Computed values

crystal  case  method  remark  initial-state part of the O 1s shift (relative to O bonded to 2 O in gaseous O3) [eV]
α-cristobalite SiO2(101) with 4.9 single silanols per nm²  O atom (in H3O3Si; bonded to 2 O) of the adsorbed product of the step O-SiH3* + O3 → O-SiH2(OOOH)* (earlier: SiH3(NiPr2) binds at O-H and loses NiPr2 as HNiPr2), coverage 0.61 per nm²  r2SCAN ΔSCF on r2SCAN+rVV10 geometries  not checked against measurements; the product may have lower forms  -4.39